HSE06 predicts that tantalum oxide (Ta3O8) (space group Pmma, orthorhombic) (-0.75% [010] uniaxial strain) has a density of states within about 0.4 eV of the Fermi level of 0.307 states/eV per atom, an energy relative to the unstrained cell of 1.307 meV/atom and a uniaxial stress, positive in tension of -4.348 GPa.
r2SCAN-L gives Hf4NbSe5Te5 (space group P3m1, trigonal) a density of states within about 0.4 eV of the Fermi level of 0.303 states/eV per atom.
r2SCAN predicts that CsPdAu3C6N6 (space group P312, trigonal) (remark: doubtful: the average over energy may be far from the value at the Fermi level itself, and can even change the other way) has a density of states within about 0.4 eV of the Fermi level of 0.329 states/eV per atom.
r2SCAN predicts that intermetallic Hf7Ni6 (space group R-3m, rhombohedral) has a density of states within about 0.4 eV of the Fermi level of 0.938 states/eV per atom.
r2SCAN gives ordered In4SbAs0.5P1.5 (space group Pm, monoclinic) a density of states within about 0.4 eV of the Fermi level of 0.320 states/eV per atom, a shear modulus (Hill average) of 26.42 GPa, a Young's modulus (Hill average) of 68.74 GPa, a Poisson's ratio (Hill average) of 0.301, a longitudinal speed of sound in a polycrystal of 3.790 km/s and a transverse speed of sound in a polycrystal of 2.023 km/s.
PBEsol predicts that intermetallic CeFe2Al3 (space group P6/mmm, hexagonal) (remark: doubtful) has a density of states within about 0.4 eV of the Fermi level of 1.605 states/eV per atom and a largest spin moment on one atom of 1.621 μB.
r2SCAN gives magnesium tungsten oxide (Mg6WO8) (space group Fm-3m, cubic) a density of states within about 0.4 eV of the Fermi level of 0.480 states/eV per atom, a shear modulus (Hill average) of 97.14 GPa, a Young's modulus (Hill average) of 238.4 GPa, an elastic constant C11 of 247.5 GPa, an elastic constant C12 of 94.70 GPa and an elastic constant C44 of 114.1 GPa.
PBEsol gives intermetallic Mg3WPd12 (space group P4/mmm, tetragonal) a density of states within about 0.4 eV of the Fermi level of 0.723 states/eV per atom.
TPSS gives Ge3Bi2Se2Te4 (space group R3m, rhombohedral) a density of states within about 0.4 eV of the Fermi level of 0.198 states/eV per atom.
PBEsol predicts that intermetallic Ti3NbAl8 (space group Cm, monoclinic) (uniaxial [010] strain of +2%, laterally clamped) has a density of states within about 0.4 eV of the Fermi level of 0.460 states/eV per atom, an energy relative to the unstrained cell of 3.625 meV/atom and a uniaxial stress, positive in tension of 3.936 GPa.
rMS-RPBEl gives Ta3TiMn8Ga4 (space group Pm-3m) (on the lattice of Ta3TiMn8Al4) (remark: doubtful) a density of states within about 0.4 eV of the Fermi level of 0.641 states/eV per atom, a spin polarisation near the Fermi level of -92.54 % and a largest spin moment on one atom of 1.398 μB.
HSE06 predicts that ordered SrNiSn0.5Si1.5 (space group Cm, monoclinic) (+0.75% [100] uniaxial strain) has a density of states within about 0.4 eV of the Fermi level of 0.321 states/eV per atom, an energy relative to the unstrained cell of 0.403 meV/atom and a uniaxial stress, positive in tension of 0.850 GPa.